DFT results

Q: What does r²SCAN+rVV10 give for C7H11Cl4N2Sb (space group C2/c)?
A: The electrons per atom (filled shells, N 2p) is 3.2, the band centre from the valence band top (filled shells, N 2p) is -5.79 eV, the electrons per atom (filled shells, H 1s) is 0.6, the band centre from the valence band top (filled shells, H 1s) is -5.79 eV, the electrons per atom (filled shells, Sb 5s) is 1.9 and the band centre from the valence band top (filled shells, Sb 5s) is -7.11 eV.

Task: estimate the r2SCAN meta-GGA result for rhombohedral LaNi2Cu (space group R-3m).
Answer: electrons per atom (filled shells, La 5d) 2.3, band centre from the Fermi level (filled shells, La 5d) -2.54 eV, electrons per atom (filled shells, La 4f) 0.2, band centre from the Fermi level (filled shells, La 4f) -1.88 eV, electrons per atom (filled shells, Ni 3d) 8.9 and band centre from the Fermi level (filled shells, Ni 3d) -1.80 eV

Task: estimate the r²SCAN+rVV10 result for monoclinic C6H16Cl2N2O3 (space group P2_1).
Answer: electrons per atom (filled shells, N 2p) 3.9, band centre from the valence band top (filled shells, N 2p) -6.91 eV, electrons per atom (filled shells, Cl 3p) 5.7 and band centre from the valence band top (filled shells, Cl 3p) -0.68 eV

Task: estimate the r2SCAN meta-GGA result for monoclinic barium iridate (space group C2/c).
Answer: electrons per atom (filled shells, Ba 5p) 5.9, band centre from the Fermi level (filled shells, Ba 5p) -12.06 eV, electrons per atom (filled shells, Ir 5d) 6.7, band centre from the Fermi level (filled shells, Ir 5d) -3.68 eV, electrons per atom (filled shells, O 2p) 5.0 and band centre from the Fermi level (filled shells, O 2p) -4.21 eV

Task: estimate the r2SCAN meta-GGA result for rhombohedral Cs2TlSc3F12 (space group R-3m).
Answer: electrons per atom (filled shells, Sc 3d) 1.0, band centre from the valence band top (filled shells, Sc 3d) -3.70 eV, electrons per atom (filled shells, F 2p) 5.6 and band centre from the valence band top (filled shells, F 2p) -2.84 eV

Q: What does r2SCAN meta-GGA give for triclinic Ga9As8N (space group P1)?
A: The electrons per atom (filled shells, As 4p) is 3.6, the band centre from the valence band top (filled shells, As 4p) is -3.08 eV, the electrons per atom (filled shells, N 2p) is 4.1 and the band centre from the valence band top (filled shells, N 2p) is -4.34 eV.

Q: What does r2SCAN meta-GGA give for SrY2PdO6 (space group P21/c)?
A: The electrons per atom (filled shells, Y 4d) is 1.2, the band centre from the valence band top (filled shells, Y 4d) is -2.69 eV, the electrons per atom (filled shells, Pd 4d) is 7.9, the band centre from the valence band top (filled shells, Pd 4d) is -3.36 eV, the electrons per atom (filled shells, O 2p) is 5.0 and the band centre from the valence band top (filled shells, O 2p) is -2.19 eV.

Q: What does r²SCAN+rVV10 give for Cd2SnAs4 (space group Pnma)?
A: The electrons per atom (filled shells, Cd 4d) is 10, the band centre from the valence band top (filled shells, Cd 4d) is -8.94 eV, the electrons per atom (filled shells, Sn 5s) is 1.3, the band centre from the valence band top (filled shells, Sn 5s) is -8.07 eV, the electrons per atom (filled shells, Sn 5p) is 2.3 and the electrons per atom (filled shells, As 4s) is 1.7.